First-principles data

According to one-shot HSE06 on r2SCAN+rVV10 orbitals and geometries, a Pbcn Hf0.5Zr0.5O2 (010) slab in vacuum (6 cation layers) (orientation given in the axes of a 4.9 × 5.7 × 5.2 Å cell, Hf planes alternating with Zr planes, 2 H2O per surface, in-plane cell area 26 Å²) (remark: not checked against measurements; it may have no barrier to the lower form; sensitive to the arrangement of H; only metastable) has a shift in bulk-based ionization potential from the bare-slab value (averaged over both surfaces) of -1.30 eV.
At the one-shot HSE06 on r2SCAN+rVV10 orbitals and geometries level, a free-standing (001) film of 6 cation layers cut from monoclinic (P21/c) HfO2 (with 1 NH3 taken up on each face per 26 Å² cell) (remark: not checked against measurements; sensitive to the arrangement of H) shows a shift in bulk-based ionization potential from the bare-slab value (averaged over both surfaces) of -1.35 eV.